Calculated properties

r2SCAN+rVV10 gives an N atom (in C5H15N2Si; bonded to 2 C and Si) of the adsorbed product of the step O-H* + SiMe2(NMe2)2 → O-SiMe(NMe2)2* + CH4 on amorphous SiO<sub>2</sub> with 4.1 OH groups/nm² (coverage 0.69 per nm²) (remark: one small patch, and a learned potential made the glass; the surface is metastable, as it has a lower form; the product may have lower forms) a bond length N-C of 1.45 Å, a bond length N-Si of 1.70 Å and a height above the adsorbate-free surface's top heavy atom of -0.1 Å.
r2SCAN+rVV10 predicts that an N atom (in C6H18N3Ti; bonded to 2 C and Ti, and to Mo of the surface; one of 2 alike) of the adsorbed product of the step Ti(NMe2)4 → Ti(NMe2)3* + NMe2* on adsorbate-free Mo (110) facet (coverage 0.89 per nm²) (remark: the product may have lower forms) has a bond length N-C of 1.47 Å, a bond length N-Ti of 2.08 Å, a bond length N-Mo (to the surface) of 2.23 Å and a height above the adsorbate-free surface's top heavy atom of 2.4 Å.
r2SCAN+rVV10 predicts that an N atom (bonded to 2 C and Zr; accepting an H bond from O; one of 4 alike) of intact adsorbed Zr(NEtMe)4 on hydroxylated α-Al2O3(0001), with 15.3 bridging OH per nm² (coverage 0.73 per nm²) has a bond length N-C of 1.46 Å, a bond length N-Zr of 2.13 Å, a hydrogen-bond length from H to its acceptor (accepted from O) of 1.86 Å and a height above the adsorbate-free surface's top heavy atom of 2.7 Å.
r2SCAN+rVV10 gives an N atom (bonded to 2 C and Si) of intact adsorbed SiMe2(NMe2)2 on amorphous HfO<sub>2</sub> with 6.7 OH groups/nm² (coverage 0.84 per nm²) (remark: one small patch, and a learned potential made the glass) a bond length N-C of 1.45 Å, a bond length N-Si of 1.71 Å and a height above the adsorbate-free surface's top heavy atom of 1.2 Å.
r2SCAN+rVV10 gives an N atom (in C12H29N3Ta; bonded to 2 C and Ta) of reacted Ta(NtBu)(NEt2)3 (split into C12H29N3Ta (on Si and Ti) and C4H10N (on Si and Ti)) on bare C54-phase TiSi<sub>2</sub>(001) (coverage 0.64 per nm²) (remark: the thin slab distorts; the surface is metastable, as it has a lower form; other products may be lower) a bond length N-C of 1.47 Å, a bond length N-Ta of 2.03 Å and a height above the adsorbate-free surface's top heavy atom of 3.6 Å.
r2SCAN+rVV10 gives an N atom (bonded to 2 C and Si, and to Ru of the surface) of intact adsorbed SiH3(NMe2) on (2×2)-O_hcp/Ru(0001) at θ_O = 0.25 (coverage 0.99 per nm²) (remark: at best metastable, as a reacted form is lower) a bond length N-C of 1.49 Å, a bond length N-Si of 1.80 Å, a bond length N-Ru (to the surface) of 2.40 Å and a height above the adsorbate-free surface's top heavy atom of 1.3 Å.
r2SCAN+rVV10 gives an N atom (in C2H7NSi; bonded to 2 C and Si) of the adsorbed product of the step N-H* + N-SiH(NMe2)2* → (N)2SiH(NMe2)* + HNMe2 (earlier: SiH(NMe2)3 binds at N-H and loses NMe2 as HNMe2) on β-Si<sub>3</sub>N<sub>4</sub>(0001) termination carrying 6.0 NH<sub>2</sub> + 6.0 NH per nm² (coverage 0.67 per nm²) (remark: the product may have lower forms) a bond length N-C of 1.45 Å, a bond length N-Si of 1.73 Å and a height above the adsorbate-free surface's top heavy atom of 1.6 Å.
r2SCAN+rVV10 gives an N atom (bonded to 3 C and Al) of intact adsorbed AlH3(NMe3) on clean RuAl(110) (coverage 1.00 per nm²) (remark: partly dissociated, with a bond stretched by over 18%) a bond length N-C of 1.48 Å, a bond length N-Al of 2.09 Å and a height above the adsorbate-free surface's top heavy atom of 3.6 Å.
r2SCAN+rVV10 gives an N atom (bonded to 2 C and Hf; one of 2 alike) of intact adsorbed HfCp(NMe2)3 on clean NiAl(110) (coverage 1.08 per nm²) a bond length N-C of 1.45 Å, a bond length N-Hf of 2.05 Å and a height above the adsorbate-free surface's top heavy atom of 5.8 Å.
r2SCAN+rVV10 predicts that an N atom (bonded to 2 C and Si; accepting an H bond from O) of intact adsorbed SiH(NMe2)3 on amorphous InGaZnO<sub>4</sub> with 6.9 OH groups/nm² (coverage 0.86 per nm²) (remark: one small patch, and a learned potential made the glass; the surface is metastable, as it has a lower form; at best metastable, as a reacted form is lower) has a bond length N-C of 1.47 Å, a bond length N-Si of 1.77 Å, a hydrogen-bond length from H to its acceptor (accepted from O) of 1.87 Å and a height above the adsorbate-free surface's top heavy atom of 0.6 Å.
r2SCAN+rVV10 predicts that an N atom (in C6H18HfN3; bonded to 2 C and Hf; one of 3 alike) of the adsorbed product of the step Si-H* + Hf(NMe2)4 → Si-Hf(NMe2)3* + HNMe2 on H-terminated 4H-SiC(0001) (one H per surface Si) (coverage 1.02 per nm²) (remark: the product may have lower forms) has a bond length N-C of 1.45 Å, a bond length N-Hf of 2.02 Å and a height above the adsorbate-free surface's top heavy atom of 3.8 Å.
r2SCAN+rVV10 gives an N atom (bonded to 2 C and Hf; one of 2 alike) of intact adsorbed Hf(NMe2)4 on (2×2)-O_fcc/Ir(111) at θ_O = 0.25 (coverage 0.98 per nm²) a bond length N-C of 1.45 Å, a bond length N-Hf of 2.05 Å and a height above the adsorbate-free surface's top heavy atom of 2.6 Å.